formula	symmetry	case	theory	remark	electron band mass [mₑ]	experiment
15R-SiC	R3m	-0.5% biaxial strain in the (0001) plane	GFN1-xTB (tight binding)	-	0.55	unstrained SiC (15R, R3m): electron mass 1 m_e
monoclinic ordered Zr0.5Ti0.5O2	P2_1/m, No. 11	-	DFT-PBE	-	1.28	-
rhombohedral ordered Sn0.125Si0.875C	R3m, No. 160	-	PBE+D3	-	0.44	-
trigonal K2PtC2	P-3m1, No. 164	-	DFT-PBEsol	-	0.25	-
trigonal Sn3TiS4Se4	P3m1, No. 156	-	PBE+D3(BJ)	doubtful: the gap is so narrow that the bands may be inverted	0.77	-
monoclinic ordered Cs0.5K0.5GeBr3	Pm, No. 6	-2% uniaxial strain along [100]	DFT-PBEsol	-	0.51	-
In3GaSe4	P3m1	-0.5% uniaxial strain along [0001]	DFT (LDA)	doubtful: the gap is so narrow that the bands may be inverted	0.05	-
orthorhombic CaCdS2O8	Amm2, No. 38	-	DFT-PBEsol	-	0.51	-
SrTiO3	P63/mmc	+3.6% biaxial strain in the (0001) plane, other dimensions held	DFT-PBE	-	0.67	SrTiO3 (phase not stated): electron mass 5.1 m_e (7.5e+19 carriers per cm³, 4.2 K, density-of-states, all ellipsoids, n-type hydrogen-reduced, magnetic susceptibility)
YGaN2	I41/amd	-	MS2	-	0.41	-
orthorhombic ordered In0.2Ga0.4Al0.4P	Imm2, No. 44	-3.6% biaxial strain in the (010) plane, other dimensions held	revTPSS	-	0.35	-
rhombohedral InGaO3	R3c, No. 161	+3% biaxial strain in the (0001) plane	AM05	-	0.15	-
SnHgS2	R3m	-	DFT-PBE	-	0.25	-
trigonal TiSi7C8	P3m1, No. 156	-1.5% biaxial strain in the (0001) plane	GFN1-xTB (tight binding)	doubtful: the gap is so narrow that the bands may be inverted	1.78	-
trigonal Li2SnF6	P-31m, No. 162	-	DFT (r2SCAN)	-	0.79	-
rhombohedral ordered Ga0.5Al0.5As0.25Sb0.75	R3m, No. 160	-0.75% uniaxial strain along [0001]	DFT (r2SCAN)	-	0.15	-